Mn on Sc sites at the coincidence-matched interface of Si-terminated 3C-SiC(111) with Al3Sc(111), lowest-energy site, one solute atom per 1.16 nm², 4:13 surface unit cell match, twist angle 13.9°, SiC strain 4.1% and 4.1% / r2SCAN (remark: an idealized interface, with no sites tried inside the SiC) / distance from the Mn solute to the nearest Si atom: 2.58 Å / distance from the Mn solute to the nearest Al atom: 2.66 Å / net atomic charge of the Mn solute (Bader): -0.31 e / Hirshfeld spin moment of the Mn solute: 2.93 μB / volume of the Voronoi polyhedron around the Mn solute: 15.3 Å³
substitutional Mn on an W site at the coincidence interface between tetragonal WSi2(110) and Si-terminated cubic 3C-SiC(111), lowest-energy site, one solute atom per 0.71 nm², 4:9 surface unit cell match, twist angle 0.2°, SiC strain -1.7% and -2.5% / r2SCAN (remark: an idealized interface, with no sites tried inside the SiC) / distance from the Mn solute to the nearest Si atom: 2.38 Å / distance from the Mn solute to the nearest W atom: 3.07 Å / net atomic charge of the Mn solute (Bader): -0.03 e / Hirshfeld spin moment of the Mn solute: 0.00 μB / volume of the Voronoi polyhedron around the Mn solute: 12.5 Å³